Calculated properties

Task: estimate the r2SCAN result for NiNbTa (space group Cmmm).
Answer: mean distance from Nb to its 12 nearest neighbours 2.842 Å